Computed values

monoclinic Mn2VPO7 in Cm by PET-OMat-S (machine-learned potential) → E_mix (ref. Mn2V2O7 and Mn2P2O7, both C2/m) -8.730 meV atom⁻¹